Computed values

LDA run on Ag₂In (C2/m), using the Mg₂In cell parameters finished: computed bandgap energy = 0.00 eV
HSE06 run on ordered GaAs₀.₇₅Sb₀.₂₅ (P4̄m2) finished: computed minimum direct band gap = 0.995 eV [lab value: GaAs0.75Sb0.25 (alloy, F-43m): band gap = 1.08 eV (film, 300 K, photoemission)]
HSEsol run on CuIn (P6/mmm) finished: computed bandgap energy = 0.00 eV
RS-DDH run on BaMg₂Pb₃S₆ (C2/m) finished: computed minimum direct band gap = 1.837 eV
PBEsol run on ilmenite-type CoO₃V (R3̄) (remark: doubtful; without LO-TO splitting) finished: highest-frequency Γ mode without LO–TO splitting = 621 1/cm
PBEsol+D3(BJ) run on Ba₂CdSb₂ (Cmc2₁) finished: enthalpy of formation = -0.88 eV/atom
PBEsol run on Al3B2P3As2 (R3m) finished: enthalpy of formation = -0.19 eV/atom
HSE06+D3 run on 3R-S₂W, uniaxial strain ∥ [11̄00]: -1.6% finished: min. optical phonon freq. at Γ (imag. as negative) = 309.7 1/cm